Computed values

Within vdW-DF3-opt1, the (110) V3AsN surface (Cmcm) (11.7 Å thick film) is found to have a workfunction of 4.07 eV.
Within HSE06, the (0001) Sn2Se3 surface (R-3c) (9.7 Å thick film) is found to have a workfunction of 4.77 eV.
Within LDA, a thin (0001)-oriented layer of Ga2Ag3 (thickness: approx. 11 Å) is found to have a workfunction of 4.24 eV.
Within r²SCAN, the (110) Cu5Mg surface (C2/m) (10.0 Å thick film) is found to have a workfunction of 4.45 eV.
Within HSE06, the (11-20) CuO2Br surface (R-3m) (6.3 Å thick film) (remark: doubtful) is found to have a workfunction of 6.30 eV.
the (010) VZr2N3 surface (Immm) (8.9 Å thick film) was studied in LDA, where its workfunction equals 2.80 eV.
Within vdW-DF3-opt2, the (10-10) Sn2Al3RhY3 surface (P-62m) (12.4 Å thick film) is found to have a workfunction of 3.59 eV.
A thin (001)-oriented layer of Mo2Nb2Zr (thickness ≈ 9 Å, indices referred to the ordered cell, Cr substituted for the outermost Mo) was studied in PBEsol, where its workfunction equals 4.29 eV.
Within TASK, the (10-10) Ti3Zr3SiAs2 surface (P-62m) (6.0 Å thick film) is found to have a workfunction of 3.09 eV.
the (100) Mn2ZrB2 surface (I4/mmm) (10.1 Å thick film) was studied in PBEsol, where its workfunction equals 4.41 eV.
The (100) surface of BaSr4Ca8 (C2/m) (18.9 Å film) was studied in HSEsol, where its workfunction equals 2.72 eV.
the (10-10) Bi2In6Co surface (P-62m) (6.9 Å thick film) was studied in r²SCAN, where its workfunction equals 4.27 eV.